Simulation summary

Tl3SnV2F9 in P-3m1 was studied in r2SCAN+U, where its V/N equals 16 Å^3/atom.

TiSbS4 in C2/m was studied in r2SCAN+rVV10, where its V/N equals 22 Å^3/atom.